First-principles data

- LaUBe₂₆ intermetallic (space group F432, No. 209): r²SCAN mean Bader charge (La) 1.31 e, mean Bader charge (U) 1.31 e, mean Bader charge (Be) -0.10 e
- NbNiZn₂ intermetallic (space group P4/mmm, No. 123): r²SCAN mean Bader charge (Nb) 0.61 e, mean Bader charge (Ni) -0.29 e, mean Bader charge (Zn) -0.16 e
- Ni2In-type MnFeGe (space group P63/mmc): r²SCAN mean Bader charge (Mn) 0.43 e, mean Bader charge (Fe) 0.18 e, mean Bader charge (Ge) -0.61 e
- CrB₂O₄ (space group C2/c, No. 15): r²SCAN+U mean Bader charge (Cr) 1.53 e, mean Bader charge (B) 2.43 e, mean Bader charge (O) -1.60 e
- Zr₃Ta₂Ge₃ (zirconium tantalum germanide) (space group P6₃/mcm, No. 193): r²SCAN mean Bader charge (Zr) 1.23 e, mean Bader charge (Ta) 0.57 e, mean Bader charge (Ge) -1.61 e
- CeGdCu₂O₂Se₂ (space group P4mm, No. 99): r²SCAN mean Bader charge (Ce) 2.00 e, mean Bader charge (Gd) 2.07 e, mean Bader charge (Cu) 0.35 e, mean Bader charge (O) -1.34 e, mean Bader charge (Se) -1.04 e
- ZrPdAgZn intermetallic (space group F-43m, No. 216): r²SCAN mean Bader charge (Zr) 1.68 e, mean Bader charge (Pd) -1.09 e, mean Bader charge (Ag) -0.69 e, mean Bader charge (Zn) 0.11 e
- Pd₂Zn intermetallic (space group P2/m, No. 10): r²SCAN mean Bader charge (Pd) -0.26 e, mean Bader charge (Zn) 0.52 e
- LaMgAgAl intermetallic (space group F-43m, No. 216): r²SCAN mean Bader charge (La) 1.18 e, mean Bader charge (Mg) 1.45 e, mean Bader charge (Ag) -1.26 e, mean Bader charge (Al) -1.37 e
- LaRh₂Zn₂ intermetallic (space group I4/mmm, No. 139): r²SCAN mean Bader charge (La) 1.60 e, mean Bader charge (Rh) -0.82 e, mean Bader charge (Zn) 0.02 e
- KSc3Te5 (space group C2/m): r²SCAN+rVV10 mean Bader charge (K) 0.83 e, mean Bader charge (Sc) 1.69 e, mean Bader charge (Te) -1.18 e
- Sc₆Fe₂Co intermetallic (space group Immm, No. 71): r²SCAN mean Bader charge (Sc) 1.13 e, mean Bader charge (Fe) -2.02 e, mean Bader charge (Co) -2.76 e
- CrNi4Zn3 (space group P4/mmm): r²SCAN mean Bader charge (Cr) 0.67 e, mean Bader charge (Ni) -0.33 e, mean Bader charge (Zn) 0.21 e
- KAgScTe3 (space group P21/m): r²SCAN+rVV10 mean Bader charge (K) 0.80 e, mean Bader charge (Ag) 0.05 e, mean Bader charge (Sc) 1.67 e, mean Bader charge (Te) -0.84 e
- Zr6PtZn5 (space group Immm): r²SCAN mean Bader charge (Zr) 1.22 e, mean Bader charge (Pt) -2.20 e, mean Bader charge (Zn) -1.03 e
- PbInI2Cl (space group Cmcm): r²SCAN+rVV10 mean Bader charge (Pb) 1.11 e, mean Bader charge (In) 0.72 e, mean Bader charge (I) -0.56 e, mean Bader charge (Cl) -0.72 e
- SnF₂ (tin fluoride) (space group C2/m, No. 12): r²SCAN+rVV10 mean Bader charge (Sn) 1.61 e, mean Bader charge (F) -0.80 e
- BaSrMg₂F₈ (barium strontium magnesium fluoride) (space group I-4, No. 82): r²SCAN mean Bader charge (Ba) 1.73 e, mean Bader charge (Sr) 1.74 e, mean Bader charge (Mg) 1.79 e, mean Bader charge (F) -0.88 e
- Ca4AlSi3 (space group Pmm2): r²SCAN mean Bader charge (Ca) 1.34 e, mean Bader charge (Al) -0.27 e, mean Bader charge (Si) -1.70 e
- MnFe₅Ge₃ (manganese iron germanide) (space group P-31m, No. 162): r²SCAN mean Bader charge (Mn) 0.49 e, mean Bader charge (Fe) 0.15 e, mean Bader charge (Ge) -0.41 e
- Ti₃Mn₅P₄ (titanium manganese phosphide) (space group Pm, No. 6): r²SCAN mean Bader charge (Ti) 1.39 e, mean Bader charge (Mn) 0.40 e, mean Bader charge (P) -1.54 e
- Sc₄IrZnGa₂ intermetallic (space group R-3m, No. 166): r²SCAN mean Bader charge (Sc) 1.49 e, mean Bader charge (Ir) -2.39 e, mean Bader charge (Zn) -1.07 e, mean Bader charge (Ga) -1.25 e
- Ni2Si (space group Pnma): r²SCAN mean Bader charge (Ni) -0.27 e, mean Bader charge (Si) 0.55 e
- Mg₂Ni intermetallic (space group I4/mcm, No. 140): r²SCAN mean Bader charge (Mg) 1.39 e, mean Bader charge (Ni) -2.78 e
- V₄Mo₂Al₃ intermetallic (space group C2/m, No. 12): r²SCAN mean Bader charge (V) 0.25 e, mean Bader charge (Mo) -1.12 e, mean Bader charge (Al) 0.41 e
- Y₂Zr₂₄O₅₁ (yttrium zirconium oxide) (space group Pmm2, No. 25): r²SCAN mean Bader charge (Y) 2.17 e, mean Bader charge (Zr) 2.70 e, mean Bader charge (O) -1.36 e
- NaCuPuTe₃ (sodium copper plutonium telluride) (space group Cmcm, No. 63): r²SCAN+rVV10 mean Bader charge (Na) 0.87 e, mean Bader charge (Cu) 0.15 e, mean Bader charge (Pu) 1.58 e, mean Bader charge (Te) -0.87 e
- V6NiIr (space group Pm-3): r²SCAN mean Bader charge (V) 0.66 e, mean Bader charge (Ni) -1.45 e, mean Bader charge (Ir) -2.48 e
- rocksalt SnTe: r²SCAN+rVV10 mean Bader charge (Sn) 0.69 e, mean Bader charge (Te) -0.69 e
- Lu₅In₃ intermetallic (space group P6₃/mcm, No. 193): r²SCAN mean Bader charge (Lu) 1.24 e, mean Bader charge (In) -2.07 e
- Ti₃Ag intermetallic (space group P4/nmm, No. 129): r²SCAN mean Bader charge (Ti) 0.17 e, mean Bader charge (Ag) -0.50 e
- C₇H₃Cl₂NO (space group P-1, No. 2): r²SCAN+rVV10 mean Bader charge (C) 0.29 e, mean Bader charge (H) 0.29 e, mean Bader charge (O) -1.21 e, mean Bader charge (N) -1.31 e, mean Bader charge (Cl) -0.20 e